First-principles data

At the RPBE ΔSCF on r2SCAN+rVV10 geometries level, an O atom (in CH3O2S; bonded to S, and to 2 Co of the surface) of reacted MeSO3H (split into CH3O2S (on Co) and OH (on Co)) on bare Co(0001) (coverage 1.19 per nm²) (remark: not checked against measurements; other products may be lower) shows a core-level O 1s binding-energy shift (relative to O bonded to S in gaseous MeSO3H, after adding the adsorbate-free surface's work function) of -2.56 eV.

At the DFT (r2SCAN) level, O-deficient, Ba-doped monoclinic ZrO₂ (P21/c), 3.12% of cation sites holding Ba and 1.56% of O sites empty for charge neutrality (clamped to the polar phase's (001) plane at +1% biaxial strain, in its own lowest orientation, one quasi-random Zr31BaO63 cell) (remark: not checked against measurements) shows a mean static permittivity (at fixed strain) of 21.6, a static permittivity normal to the film (at fixed strain, with its long axis along the film's normal and its twofold axis in the film's plane) of 18.1, a mean optical permittivity of 4.86, a lowest principal static permittivity (at fixed strain) of 17.7, a middle principal static permittivity (at fixed strain) of 23.2 and a highest principal static permittivity (at fixed strain) of 24.0.

At the scalar-relativistic Hartree-Fock level, an isolated neutral Xe–Ba atom pair (lowest electronic state found, classical scattering by the repulsive part of the potential, by centre-of-mass energy) (remark: not checked against measurements) shows a momentum-transfer cross section (at 100 eV) of 7.31 Å², a momentum-transfer cross section (at 300 eV) of 4.29 Å², a momentum-transfer cross section (at 1000 eV) of 2.25 Å² and a momentum-transfer cross section (at 3000 eV) of 1.17 Å².

At the transition-state theory on rev-vdW-DF2//r2SCAN+rVV10 level, the reaction O-[C5H13O2Si]* + Hf(NMe2)4 → O-Hf(NMe2)3* + [C5H13O2Si]NMe2 (Hf(NMe2)4 = tetrakis(dimethylamido)hafnium) at a full inhibitor layer of trimethoxy(propyl)silane (bound by Si(nPr)(OMe)3 + H* → SiC5H13O2* + CH4O; 2.8 per nm²) on amorphous SiO₂ with 4.1×10¹⁴ OH/cm² (1.45 nm² cell, gas at 10 Pa) (remark: not checked against measurements; one patch of a glass that a learned potential made; the slab has a lower form; with estimated vibrations) shows a log10 of the net rate per site in s⁻¹, ignoring competing reactions (150 °C) of -35.2, a log10 of the net rate per site in s⁻¹, ignoring competing reactions (250 °C) of -29.5 and a log10 of the net rate per site in s⁻¹, ignoring competing reactions (350 °C) of -25.6.